PBEsol gives Ac₂SH₄ in R-3m a lattice constant a of 4.152 Å and a lattice constant c of 22.44 Å.
HLE16 gives substitutional oxygen on the fluorine site (O_F) (site 2 of 5) in CsBC₂F₈ in P2₁/m (site fraction 1/16) a net spin moment of the cell of 1.005 μB and a largest spin moment on one atom of 0.364 μB.
PBEsol predicts that a neutral zirconium-site vacancy (V_Zr) (site 3 of 4) in ScZr₉In₂ intermetallic in P4/mmm (supercell size: 24 atoms) has a density of states within about 0.4 eV of the Fermi level of 1.107 states/eV per atom.
r2SCAN gives Co₂In₃ intermetallic in P-3m1 a lattice constant a of 4.400 Å, a lattice constant c of 5.325 Å, a density of 8.598 g/cm³, a mean distance to the nearest neighbour of 2.636 Å and a shortest distance between two atoms of 2.632 Å.
r2SCAN+rVV10 gives In₈MgSe₇ (indium magnesium selenide) in Cm (near configuration) a shortest distance between the two Mg atoms of 4.593 Å.
r2SCAN gives substitutional tantalum on the hafnium site (Ta_Hf) in a sheet of HfTiS₄ (hafnium titanium sulfide) (site fraction 1/6) (remark: doubtful) a work function of 5.5 eV.
PBEsol gives a neutral tellurium-on-palladium antisite defect (Te_Pd) (site 3 of 5) in CrPd₁₄Te (chromium palladium telluride) in P4/mmm (supercell size: 32 atoms) (remark: doubtful) a net spin moment of the cell of 5.654 μB.
PBEsol+SOC predicts that the (10-10) surface of UCuGa intermetallic in P6₃/mmc (11.9 Å slab) has a work function of 4.6 eV.
HSE06 predicts that CdHgS₂ (cadmium mercury sulfide) in Pna2₁ has a calculated band gap of 1.3 eV.
rev-vdW-DF2 gives neutral interstitial tantalum (Taᵢ) in TaMo₃S₇Te in P3m1 (supercell size: 36 atoms) a density of states within about 0.4 eV of the Fermi level of 0.241 states/eV per atom.
r2SCAN gives substitutional molybdenum on the zirconium site (Mo_Zr) in Zr₄FeCo intermetallic in I422 (site fraction 1/16) a substitution energy of 0.9 eV.
PBEsol gives AgSn5 in Fmmm a density of states within about 0.4 eV of the Fermi level of 0.449 states/eV per atom.
BEEF-vdW predicts that substitutional sulfur on the tellurium site (S_Te) (next to 3 Ca, 1 La and 2 Y) in Ca₄LaY₃Te₈ (calcium lanthanum yttrium telluride) in R-3m (site fraction 1/16) (remark: doubtful: it includes the strain energy of another functional's geometry) has a substitution energy of -1.0 eV.
HSE06 predicts that the (110) surface of Ta₂NbMo₃ intermetallic in P4/mmm (6.8 Å slab) (remark: doubtful: it includes the strain energy of another functional's geometry) has a surface energy of 3.1 J/m².
PBEsol predicts that substitutional gallium on the zinc site (Ga_Zn) (site 1 of 3) in HgZn₂O₃ (mercury zinc oxide) in Fdd2 (site fraction 1/8) has a substitution energy of -1.3 eV.
BEEF-vdW gives Rb₂TeBr₄I₂ in I4/m a hole mass (harmonic mean over directions) of 1.350 m_e.
SevenNet-l3i5 (machine-learned potential) predicts that the (101) surface of CsRu₂As₂ (cesium ruthenium arsenide) in I4/mmm (15.5 Å slab) has a surface energy of 0.8 J/m².
PBEsol predicts that substitutional manganese on the iron site (Mn_Fe) in FeCoAs (iron cobalt arsenide) in P-62m (site fraction 1/9) has a lattice constant a of 5.912 Å, a lattice constant c of 3.533 Å, a mean distance from the doped site to its 11 nearest neighbours of 2.623 Å and a change in volume per atom of 0.350 %.
r2SCAN+SOC predicts that the (110) surface of Pt₃Au intermetallic in Pmmm (11.4 Å slab) has a density of states within about 0.2 eV of the Fermi level of 1.291 states/eV per atom.
HSE06 gives substitutional ruthenium on the rhenium site (Ru_Re) in KReBr₆ (potassium rhenium bromide) in R-3 (site fraction 1/4) (remark: doubtful) a net spin moment of the cell of 3 μB and a largest spin moment on one atom of 2.131 μB.
r2SCAN+SOC gives Au₈AgZn₆ intermetallic in R-3 a density of states within about 0.4 eV of the Fermi level of 0.269 states/eV per atom.
PET-OMat-S (machine-learned potential) gives the (0001) surface of Ta2W3Mo2 in R-3m (12.9 Å film) a surface energy of 3.6 J/m².
PBEsol predicts that substitutional zinc on the aluminum site (Zn_Al) (site 2 of 11) in Ti₅Al₁₁ intermetallic in Pmm2 (4.55% Zn substitution) has a density of states within about 0.4 eV of the Fermi level of 0.723 states/eV per atom.
r2SCAN predicts that Hg substituting for Ag in Ag2MnF6 in C2/m (1 in 6) has a net spin moment of the cell of 10 μB and a largest spin moment on one atom of 3.418 μB.
HSE06 gives the (010) surface of Hf2NbWC4 in C2/m (7.9 Å film) a calculated band gap of 0.0 eV.
r2SCAN predicts that a neutral nickel-on-tin antisite defect (Ni_Sn) in ZrPdNiSn intermetallic in F-43m (32-atom supercell, elemental reference states) has a formation energy of 1.4 eV.
r2SCAN predicts that Sc₄AsTe₄ in I4/m has a density of 5.239 g/cm³, a mean distance to the nearest neighbour of 2.760 Å, a lattice constant a of 9.055 Å, a lattice constant c of 5.914 Å and a mean distance from Te to its 5 nearest neighbours of 2.962 Å.
MACE-MPA-0 (machine-learned potential) predicts that Mn₃Cr₄Fe₃CoSi₅ in R3m has a bulk modulus of 173 GPa.
HISS predicts that W2Co3Ni3 in R32 has a calculated band gap of 0.0 eV.
r2SCAN gives VPd₃ intermetallic in P6₃/mmc a density of states within about 0.4 eV of the Fermi level of 0.772 states/eV per atom, a spin polarisation near the Fermi level of 55.17 % and a largest spin moment on one atom of 1.406 μB.
Stillinger-Weber (force field) predicts that Cd₂Hg₃S₂Te₃ in R3m (remark: without LO-TO splitting) has a highest zone-center phonon of 344 cm⁻¹.
HSE06 gives CsPb₂F₅ (cesium lead fluoride) in I4/mmm a volume of 21 Å³ per atom.